Simulation summary

[r2SCAN ΔSCF on r2SCAN+rVV10 geometries] hydroxyl-covered wurtzite-type ZnO(0001) bearing 5.6 bridge-bonded OH groups per square nanometer, surface Zn atom (bonded to 5 O; 1.1 Å below the adsorbate-free surface's top heavy atom; one of 2 alike) beside intact adsorbed SiMe3(NMe2), θ = 0.92 nm⁻² (remark: its lab check passed, but had no case like this; the slab has an unscreened polarization field; a bond of the surface opens): final-state (screening) contribution to the Zn 2p3/2 binding energy shift from the substrate line = 0.44 eV